Simulation summary

| compound | symmetry | theory | remark | E_form [eV per atom] |
|---|---|---|---|---|
| SnTi2BaS6 | P4/mmm, #123 | GGA-PBE | doubtful: it includes the strain energy of another functional's geometry | -1.1 |